Within DD-PBE0, low-density a-InGaZnO₄ containing one V_O, ρ = 5.24 g cm⁻³ (structure 3, 168 atoms per cell, EF = EC, μ = ½E(O₂)) (remark: a learned potential made the glass; not checked against measurements; corrected for the glass's own relaxation) is found to have a site-minimum formation energy, charge +2 of 2.95 eV.